DFT results

DFT-LDA run on wurtzite Ga0.75Sc0.25N with In on 12.5% of the cation sites, stress-free, one quasi-random Ga30Sc12In6N48 cell, single domain (remark: not checked against measurements) finished: piezoelectric modulus e33 = 1.57 C/m2, piezoelectric modulus e31 = -0.56 C/m2, piezoelectric modulus e15 = -0.31 C/m2, piezoelectric stress constant e31,f of a clamped thin film = -1.32 C/m2
PBE0-D3(BJ)//ωB97X-D3(BJ) (ωB97X-V for some structures) run on gas-phase reaction Ru(C6H6) + Si(NH2)4 → RuH(NHSi(NH2)3)(C6H6), second reactant: a molecular model of an amino group; surface modeled: silicon nitride (remark: not checked against measurements; the new group bends back onto the metal, which a surface may not allow) finished: ΔH_rxn at 298 K = -191.4 kJ/mol